Task: estimate the HSE06 hybrid DFT result for AgSmO2 (R-3m).
Answer: calculated E_gap 0.00 eV

Task: estimate the WC result for SnHg3Se4 (I-42m) (-1% uniaxial strain along [100]) (remark: doubtful: the gap is so narrow that the bands may be crossed or inverted).
Answer: calculated E_gap 0.11 eV